TiP2 (#62) | r2SCAN meta-GGA | average Bader charge of Ti 1.51 e | average Bader charge of P -0.75 e
CaRh2P2 (#154) | r2SCAN meta-GGA | average Bader charge of Ca 1.46 e | average Bader charge of Rh -0.34 e | average Bader charge of P -0.38 e
BaIr2P2 (#154) | r2SCAN meta-GGA | average Bader charge of Ba 1.31 e | average Bader charge of Ir -0.43 e | average Bader charge of P -0.22 e
Na3LiZr2O6 (#12) | r2SCAN meta-GGA | average Bader charge of Na 0.87 e | average Bader charge of Li 0.91 e | average Bader charge of Zr 2.59 e | average Bader charge of O -1.45 e
Sr5Pd6P6 (Pmma) | r2SCAN meta-GGA | average Bader charge of Sr 1.43 e | average Bader charge of Pd -0.44 e | average Bader charge of P -0.75 e
Nd5Co21B4 (#191) | r2SCAN meta-GGA | average Bader charge of Nd 1.45 e | average Bader charge of Co -0.25 e | average Bader charge of B -0.52 e
Mg3Sb2 (#43) | r2SCAN+rVV10 | average Bader charge of Mg 1.55 e | average Bader charge of Sb -2.33 e
Sr6Ga2Bi (Immm) | r2SCAN meta-GGA | average Bader charge of Sr 1.12 e | average Bader charge of Ga -2.01 e | average Bader charge of Bi -2.14 e
TaHPo2 (#160) | r2SCAN+rVV10 | average Bader charge of Ta 1.35 e | average Bader charge of H -0.52 e | average Bader charge of Po -0.41 e
Li2CuAs (#194) | r2SCAN meta-GGA | average Bader charge of Li 0.86 e | average Bader charge of Cu -0.15 e | average Bader charge of As -1.57 e
Tl5AtBr8 (#82) | r2SCAN+rVV10 | average Bader charge of Tl 0.67 e | average Bader charge of At 1.05 e | average Bader charge of Br -0.55 e
Y4Mg (#166) | r2SCAN meta-GGA | average Bader charge of Y 0.25 e | average Bader charge of Mg -0.72 e
Tl3MnCl5 (#140) | r2SCAN+U+rVV10 | average Bader charge of Tl 0.75 e | average Bader charge of Mn 1.39 e | average Bader charge of Cl -0.73 e
Al2Se3 (#44) | r2SCAN+rVV10 | average Bader charge of Al 2.22 e | average Bader charge of Se -1.48 e
Fr2Ag2ZrTe4 (#21) | r2SCAN+rVV10 | average Bader charge of Fr 0.78 e | average Bader charge of Ag 0.04 e | average Bader charge of Zr 1.68 e | average Bader charge of Te -0.83 e
Eu3In2O7 (#36) | r2SCAN meta-GGA | average Bader charge of Eu 1.93 e | average Bader charge of In 1.92 e | average Bader charge of O -1.38 e
Ba3Ag2Zn9 (#71) | r2SCAN meta-GGA | average Bader charge of Ba 1.19 e | average Bader charge of Ag -0.60 e | average Bader charge of Zn -0.26 e
RbCdInI4 (#11) | r2SCAN+rVV10 | average Bader charge of Rb 0.83 e | average Bader charge of Cd 0.78 e | average Bader charge of In 0.68 e | average Bader charge of I -0.57 e
Rh2GaAs (#14) | r2SCAN meta-GGA | average Bader charge of Rh -0.34 e | average Bader charge of Ga 0.57 e | average Bader charge of As 0.12 e
MnFe6Ga6 (#71) | r2SCAN meta-GGA | average Bader charge of Mn 0.72 e | average Bader charge of Fe -0.04 e | average Bader charge of Ga -0.08 e
FeCoIr4 (Cmc21) | r2SCAN meta-GGA | average Bader charge of Fe 0.77 e | average Bader charge of Co 0.43 e | average Bader charge of Ir -0.30 e
NaCaTaO4 (Cmcm) | r2SCAN meta-GGA | average Bader charge of Na 0.88 e | average Bader charge of Ca 1.64 e | average Bader charge of Ta 2.77 e | average Bader charge of O -1.32 e
CsAgCl4 (C2/c) | r2SCAN+rVV10 | average Bader charge of Cs 0.88 e | average Bader charge of Ag 0.94 e | average Bader charge of Cl -0.45 e
LaMgCuGe2 (I-4m2) | r2SCAN meta-GGA | average Bader charge of La 1.48 e | average Bader charge of Mg 1.56 e | average Bader charge of Cu -0.32 e | average Bader charge of Ge -1.36 e